Relaxed structures from a DFT study of Si on C's site near the interface of nitrided SiO2 on the polar faces of 4H-SiC

They can include metastable forms and reference structures, such as a clean host or a free molecule. Learned potentials proposed many of the starting structures, and made any amorphous part.

A periodic cell (C165H6N26O124Si245, charge -2), relaxed in HSE06:
566
Lattice="10.6704 11.089 0 -11.524 11.089 0 -0.4669 -0.38 26.8402" pbc="T T T"
Si -5.172 17.619 0.454
C -3.529 11.758 0.572
C 7.569 11.814 0.57
C 3.232 7.32 0.712
C 0.181 7.953 0.7
C -9.497 13.141 0.735
C 1.608 13.158 0.741
C 2.871 18.38 0.722
C -0.211 19.035 0.704
C -0.959 2.946 0.835
C -4.76 6.522 0.779
C -1.38 14.018 0.835
C 1.208 5.065 0.889
N -2.723 8.776 0.918
N 8.452 8.866 0.921
N -5.686 9.559 0.907
N 5.38 9.686 0.898
N -0.554 10.972 0.932
N 10.569 10.998 0.936
C 0.819 16.146 0.895
N -1.851 5.824 1.038
N -8.638 10.245 0.971
N 2.437 10.268 0.968
N -6.515 12.444 0.969
N 4.576 12.512 0.964
N -4.401 14.613 1.013
N 6.675 14.71 1.001
N -7.389 15.306 1.008
N 3.78 15.386 1.009
N -2.181 16.89 1.049
Si -6.064 7.854 1.322
Si 4.91 8.022 1.316
Si 1.955 8.569 1.342
Si -1.06 9.291 1.325
Si -3.988 9.989 1.291
Si 7.116 10.04 1.283
Si -1.797 12.214 1.345
Si 9.305 12.237 1.343
Si -1.426 20.418 1.343
Si 2.937 5.514 1.448
Si -3.051 7.074 1.435
Si -6.957 10.747 1.407
Si 4.115 10.825 1.408
Si -9.932 11.414 1.395
Si 1.147 11.422 1.394
Si -4.826 12.94 1.395
Si 6.266 13.01 1.383
Si -7.788 13.633 1.412
Si 3.329 13.7 1.405
Si -3.293 18.232 1.439
Si 1.574 19.64 1.355
Si 0.773 3.337 1.452
Si -2.319 4.135 1.469
Si -0.164 6.252 1.493
Si 0.353 14.424 1.454
Si -2.732 15.21 1.47
Si -5.723 15.712 1.471
Si 5.425 15.875 1.468
Si 2.535 16.607 1.462
Si -0.527 17.332 1.506
C -6.098 7.77 3.229
C 4.994 7.796 3.221
C 1.992 8.506 3.241
C -0.969 9.239 3.232
C -3.963 10.027 3.216
C 7.135 10.043 3.206
C -1.838 12.223 3.242
C 9.265 12.228 3.24
C -1.378 20.339 3.248
C 0.755 3.336 3.316
C -2.26 4.092 3.329
C 2.886 5.569 3.311
C -0.116 6.291 3.341
C -3.116 7.058 3.305
C -6.948 10.726 3.288
C 4.135 10.755 3.286
C -9.932 11.474 3.281
C 1.151 11.479 3.28
C -4.81 12.93 3.282
C 6.289 12.953 3.269
C -7.807 13.667 3.3
C 3.288 13.693 3.293
C 0.325 14.427 3.319
C -2.685 15.177 3.328
C -5.67 15.895 3.331
C 5.437 15.92 3.332
C 2.465 16.66 3.325
C -3.515 18.16 3.304
C 1.572 19.59 3.254
C -0.524 17.383 3.355
Si 0.307 1.604 3.903
Si 2.465 3.828 3.925
Si -0.546 4.562 3.935
Si -3.532 5.33 3.939
Si 4.589 6.066 3.9
Si 1.594 6.793 3.912
Si -1.405 7.538 3.919
Si -4.395 8.297 3.878
Si 6.71 8.306 3.858
Si -7.381 9 3.884
Si 3.706 9.021 3.878
Si 0.72 9.745 3.885
Si -2.255 10.486 3.859
Si 8.849 10.49 3.86
Si -5.245 11.217 3.908
Si 5.848 11.237 3.893
Si -8.229 11.951 3.916
Si 2.86 11.973 3.912
Si -0.13 12.698 3.904
Si -3.113 13.439 3.905
Si 7.988 13.445 3.899
Si -6.098 14.162 3.929
Si 5.002 14.18 3.919
Si 2.032 14.926 3.929
Si -0.971 15.653 3.94
Si -3.962 16.422 3.914
Si 4.163 17.151 3.927
Si 1.18 17.882 3.932
Si -1.813 18.636 3.931
Si 0.306 20.836 3.895
C 0.305 1.605 5.795
C 2.452 3.832 5.81
C -0.544 4.567 5.816
C -3.536 5.321 5.82
C 4.585 6.064 5.795
C 1.591 6.791 5.806
C -1.407 7.535 5.807
C -4.399 8.278 5.788
C 6.7 8.282 5.774
C -7.382 8.999 5.793
C 3.709 9.007 5.787
C 0.728 9.735 5.785
C -2.259 10.476 5.769
C 8.84 10.478 5.769
C -5.244 11.219 5.806
C 5.851 11.225 5.796
C -8.229 11.956 5.81
C 2.862 11.965 5.807
C -0.127 12.696 5.796
C -3.11 13.437 5.8
C 7.989 13.437 5.797
C -6.089 14.174 5.813
C 5.008 14.181 5.807
C 2.022 14.924 5.815
C -0.972 15.658 5.819
C -3.964 16.414 5.804
C 4.158 17.149 5.814
C 1.169 17.879 5.821
C -1.826 18.626 5.815
C 0.309 20.823 5.793
Si 0.741 3.333 6.412
Si -2.259 4.081 6.409
Si 2.882 5.563 6.412
Si -0.124 6.303 6.411
Si -3.115 7.046 6.423
Si -6.099 7.78 6.426
Si 4.998 7.784 6.412
Si 2.01 8.512 6.424
Si -0.977 9.256 6.414
Si -3.964 9.992 6.414
Si 7.132 9.996 6.406
Si -6.952 10.723 6.423
Si 4.142 10.731 6.415
Si -9.938 11.456 6.407
Si 1.155 11.458 6.403
Si -1.833 12.196 6.398
Si 9.266 12.197 6.397
Si -4.813 12.942 6.425
Si 6.284 12.946 6.42
Si -7.794 13.684 6.418
Si 3.303 13.69 6.417
Si 0.311 14.423 6.415
Si -2.69 15.173 6.405
Si -5.668 15.912 6.417
Si 5.43 15.91 6.429
Si 2.454 16.65 6.424
Si -0.548 17.392 6.418
Si -3.542 18.138 6.414
Si 1.587 19.6 6.433
Si -1.4 20.348 6.417
C -1.404 1.101 8.28
C 0.74 3.335 8.298
C -2.266 4.086 8.285
C -5.245 4.818 8.32
C 2.883 5.561 8.296
C -0.129 6.307 8.292
C -3.112 7.042 8.32
C -6.101 7.774 8.32
C 4.996 7.776 8.311
C -9.088 8.509 8.333
C 2.008 8.509 8.326
C -0.975 9.258 8.312
C -3.966 9.99 8.311
C 7.13 9.992 8.306
C -6.954 10.723 8.322
C 4.142 10.725 8.317
C -9.937 11.451 8.29
C 1.159 11.451 8.287
C -1.832 12.19 8.28
C -4.814 12.948 8.317
C 6.283 12.949 8.315
C -7.788 13.69 8.299
C 3.31 13.691 8.299
C 0.312 14.424 8.3
C -2.695 15.177 8.282
C -5.673 15.91 8.312
C 2.456 16.649 8.305
C -0.556 17.396 8.297
C -3.54 18.132 8.314
C -1.401 20.348 8.315
Si -1.001 2.835 8.865
Si -3.962 3.59 8.936
Si 1.169 5.095 8.886
Si -1.825 5.802 8.931
Si -4.821 6.543 8.946
Si -2.681 8.769 8.94
Si -5.673 9.491 8.949
Si 5.423 9.493 8.943
Si -11.638 10.982 8.936
Si -0.54 10.981 8.935
Si -3.534 11.714 8.935
Si 7.563 11.715 8.933
Si -6.524 12.452 8.939
Si 4.574 12.453 8.939
Si -9.486 13.165 8.888
Si 1.612 13.165 8.887
Si -1.43 13.925 8.864
Si -4.39 14.681 8.932
Si -7.376 15.415 8.944
Si 0.741 16.183 8.891
Si -2.254 16.892 8.93
Si -5.249 17.634 8.939
Si -3.109 19.859 8.937
Si -7.805 7.276 8.96
Si 3.292 7.278 8.952
Si 0.295 8.02 8.95
Si -8.665 10.233 8.957
Si 2.433 10.233 8.953
Si 3.722 15.413 8.951
Si -0.132 19.109 8.953
C -1.01 2.833 10.715
C 1.169 5.107 10.749
C -9.475 13.154 10.749
C 1.623 13.153 10.749
C -1.437 13.922 10.714
C -3.955 3.595 10.832
C -1.821 5.798 10.835
C -4.818 6.542 10.842
C -2.679 8.776 10.835
C -5.68 9.481 10.849
C 5.416 9.482 10.847
C -11.631 10.991 10.842
C -0.533 10.99 10.841
C -3.532 11.719 10.832
C 7.564 11.72 10.832
C -6.529 12.453 10.835
C 4.569 12.452 10.836
C -4.383 14.685 10.829
C 0.742 16.195 10.753
C -2.25 16.888 10.833
C -5.246 17.633 10.838
C -3.107 19.866 10.833
C -7.814 7.267 10.866
C 3.283 7.268 10.861
C 0.282 8.016 10.861
C -8.672 10.226 10.867
C 2.425 10.226 10.866
C -7.373 15.416 10.855
C 3.724 15.414 10.86
C -0.145 19.105 10.863
Si 0.735 3.333 11.137
Si 0.308 14.421 11.137
Si -1.387 1.142 11.433
Si -2.228 4.061 11.434
Si -3.103 7.045 11.431
Si -3.974 9.997 11.449
Si 7.121 9.997 11.449
Si -1.813 12.231 11.432
Si -4.821 12.961 11.432
Si 6.276 12.96 11.436
Si -2.656 15.151 11.431
Si -3.531 18.135 11.43
Si -5.229 4.82 11.475
Si 2.847 5.539 11.484
Si -0.118 6.274 11.484
Si -6.108 7.748 11.491
Si 4.988 7.75 11.488
Si -9.11 8.493 11.482
Si 1.987 8.492 11.481
Si -0.977 9.279 11.472
Si -6.955 10.724 11.455
Si 4.141 10.723 11.458
Si -9.931 11.482 11.498
Si 1.167 11.482 11.498
Si -7.817 13.688 11.455
Si 3.28 13.686 11.459
Si -5.655 15.91 11.472
Si 2.421 16.627 11.487
Si -0.545 17.363 11.483
Si -1.405 20.368 11.472
C 0.735 3.327 12.862
C 0.309 14.414 12.862
C -1.368 1.17 13.333
C -3.096 7.058 13.297
C -3.985 10.007 13.336
C 7.11 10.008 13.337
C -6.958 10.71 13.345
C -1.794 12.259 13.332
C -4.838 12.972 13.302
C 6.258 12.972 13.307
C -2.618 15.137 13.35
C -3.522 18.147 13.297
C -2.192 4.049 13.355
C -5.19 4.829 13.392
C 2.825 5.5 13.423
C -0.127 6.25 13.439
C -6.127 7.718 13.412
C 4.97 7.718 13.412
C -9.128 8.483 13.368
C 1.968 8.482 13.369
C -0.984 9.312 13.382
C 4.137 10.709 13.35
C -7.835 13.702 13.363
C 3.263 13.7 13.369
C -5.615 15.919 13.389
C 2.399 16.588 13.423
C -0.553 17.338 13.437
C -1.411 20.401 13.383
C -9.932 11.505 13.485
C 1.166 11.505 13.489
Si 0.359 1.839 13.885
Si -2.689 2.356 13.918
Si 2.212 3.735 13.874
Si -0.372 4.381 13.888
Si -3.432 5.331 13.915
Si -1.418 7.582 13.947
Si -7.411 8.981 13.918
Si 3.684 8.98 13.922
Si -2.293 10.554 13.937
Si 8.803 10.554 13.939
Si -5.266 11.248 13.931
Si 5.828 11.249 13.937
Si -0.068 12.927 13.886
Si -3.115 13.446 13.913
Si 1.785 14.823 13.876
Si -0.798 15.468 13.886
Si -3.855 16.419 13.914
Si -1.843 18.67 13.947
Si -6.545 5.959 14.047
Si 4.552 5.958 14.044
Si -4.396 8.262 13.961
Si 6.701 8.262 13.961
Si -8.189 11.977 13.986
Si 2.909 11.977 13.997
Si -6.101 14.215 13.976
Si 4.996 14.215 13.984
Si 1.567 6.731 14.074
Si -10.377 9.743 14.058
Si 0.718 9.743 14.059
Si 1.142 17.82 14.07
C 0.737 3.298 15.175
C 0.308 14.387 15.175
H -4.382 8.257 15.442
H 6.716 8.255 15.442
O -3.145 5.459 15.531
O -7.606 8.94 15.542
O 3.483 8.935 15.546
O -3.553 16.54 15.529
O -2.71 2.19 15.559
O -2.547 10.741 15.574
O 8.546 10.739 15.575
O -7.886 12.056 15.61
O 3.213 12.059 15.623
O -3.137 13.281 15.554
O 4.544 5.667 15.686
N -1.592 7.782 15.662
N -5.221 11.497 15.674
N 5.871 11.501 15.682
N -6.147 14.188 15.74
N 4.948 14.193 15.748
O 4.118 16.759 15.69
N -2.005 18.862 15.662
N 0.735 9.429 15.808
N 1.21 17.885 15.849
N 0.317 20.516 15.806
N 1.628 6.796 15.857
Si -3.604 11.847 16.178
Si 7.491 11.845 16.181
H 0.722 3.27 16.262
Si -8.961 8.437 16.272
Si 2.126 8.439 16.279
Si -6.468 12.548 16.263
Si 4.629 12.556 16.282
H 0.292 14.359 16.263
Si -2.114 6.329 16.42
Si -2.526 17.41 16.422
O -0.746 5.451 16.69
Si -0.62 8.781 16.686
Si -6.513 15.577 16.718
Si 4.585 15.584 16.727
O -1.157 16.536 16.706
Si -1.031 19.859 16.686
Si 0.601 6.263 17.165
Si 0.199 17.345 17.165
O -4.981 5.188 17.704
O -2.881 6.777 17.741
O 0.025 7.689 17.713
O -5.41 16.269 17.697
O -3.311 17.869 17.729
O -0.381 18.77 17.712
O -8.505 8.436 17.801
O 2.579 8.444 17.809
O -1.315 9.699 17.823
O -3.616 11.968 17.758
O 7.479 11.957 17.761
O -7.598 15.004 17.823
O 3.506 15.017 17.841
O -1.728 20.776 17.82
O -6.633 12.58 17.875
O 4.476 12.603 17.899
Si -4.23 6.364 18.512
Si -4.647 17.433 18.51
O 1.133 5.662 18.599
O 0.78 16.747 18.581
O -5.142 7.693 18.68
O 5.966 7.666 18.72
Si -7.535 13.647 18.718
Si 3.573 13.669 18.749
O 0.258 0.664 18.827
O -0.145 11.75 18.819
O -9.025 13.069 18.93
O 2.087 13.076 18.947
Si -1.083 10.481 19.212
Si -1.514 21.556 19.212
Si -8.636 8.859 19.335
Si 2.46 8.859 19.348
O 6.012 10.336 19.303
O -5.071 10.351 19.306
Si -3.903 11.48 19.26
Si 7.188 11.459 19.259
O -9.049 10.42 19.357
O 2.072 10.427 19.383
Si -9.819 11.832 19.554
Si 1.293 11.835 19.564
Si 5.531 8.84 19.75
Si -5.568 8.854 19.728
O -2.526 10.842 19.764
O 8.557 10.8 19.752
O -3.681 5.835 19.927
O -4.068 16.869 19.9
Si 0.646 6.395 20.005
O -7.158 8.795 19.969
O 3.939 8.766 19.981
O -1.354 17.23 20.012
Si 0.276 17.451 19.997
O -0.993 6.241 20.097
O 1.414 7.845 20.07
O -4.106 12.821 20.132
O 6.994 12.8 20.132
O 1.006 18.921 20.066
O -6.886 13.81 20.174
O 4.185 13.856 20.223
O -0.38 9.841 20.563
O -0.808 20.921 20.564
Si -2.314 5.52 20.735
Si -2.69 16.599 20.703
O -2.189 3.891 20.797
O -2.635 14.978 20.907
O -4.888 8.471 21.132
O 6.217 8.496 21.162
O -10.109 11.97 21.152
O 0.983 11.98 21.158
Si -3.182 2.712 21.314
O 1.127 5.675 21.372
Si -3.645 13.787 21.359
O 0.741 16.77 21.395
Si -6.437 13.611 21.706
Si 4.698 13.697 21.745
Si -10.892 10.703 21.828
Si 0.203 10.709 21.831
O -5.043 14.42 21.904
O 6.115 14.476 21.865
O 7.604 10.49 22.136
O -2.826 17.339 22.117
O -2.547 6.073 22.223
O -3.478 10.407 22.16
O -6.076 12.093 22.154
O 5.02 12.168 22.187
O -2.438 1.882 22.489
Si -4.475 9.194 22.499
Si 6.647 9.255 22.507
O -2.917 12.917 22.514
O -7.673 14.043 22.633
O -0.575 0.088 22.764
O -9.84 9.944 22.795
O 1.258 9.95 22.794
O -1.006 11.174 22.767
O 3.567 14.213 22.755
Si 1.211 5.75 22.98
Si -2.565 11.417 23.017
Si 8.543 11.465 23.005
Si 0.85 16.865 23.005
O -5.143 16.927 23.25
O -5.75 9.782 23.285
O 5.375 9.836 23.299
O 1.744 4.307 23.436
O -3.73 8.131 23.406
O 7.46 8.229 23.41
Si -3.743 17.746 23.361
Si -3.374 6.575 23.497
O 2.24 6.883 23.461
O 1.41 15.448 23.503
O 1.896 18.001 23.465
Si -6.223 11.294 23.558
Si 4.875 11.339 23.573
O -4.719 5.699 23.688
O -0.162 6.084 23.742
O -0.526 17.185 23.77
Si 3.107 3.604 23.901
O -7.781 11.282 23.891
O 3.313 11.29 23.887
Si 2.752 14.751 24.035
Si -9.067 10.364 24.167
Si 2.035 10.363 24.166
O 4.177 4.69 24.426
Si 5.271 5.867 24.416
O 4.542 7.314 24.421
O -2.909 11.083 24.576
O 8.18 11.133 24.559
O -6.531 7.319 24.674
Si 2.973 7.506 24.75
O -2.924 17.527 24.718
Si -5.822 5.87 24.849
O -2.485 6.516 24.822
Si -8.125 7.519 24.808
O -5.367 11.942 24.786
O 5.716 11.987 24.809
O 3.753 15.777 24.778
O -8.567 9.048 24.925
O 2.539 9.035 24.904
O -8.9 13.652 25.039
Si -0.996 6.043 25.131
O -10.009 11.244 25.122
O 1.095 11.232 25.135
O 2.212 13.629 25.063
Si -1.43 17.116 25.117
O -0.054 2.167 25.234
O -0.474 13.242 25.233
O -2.814 2.377 25.375
O -3.234 13.425 25.378
O -1.122 4.469 25.503
Si -3.915 11.933 25.547
Si 7.18 11.973 25.546
O -1.544 15.539 25.494
Si 1.426 1.667 25.703
Si 1.004 12.747 25.71
O -5.387 16.85 25.746
Si -1.355 2.912 25.868
Si -1.78 13.983 25.865
O 2.658 6.71 26.128
O -0.3 7.141 26.137
O -0.789 18.235 26.141
O -5.01 5.891 26.231
O 2.114 17.807 26.153
H 0.782 4.689 26.64
H 0.382 15.783 26.645
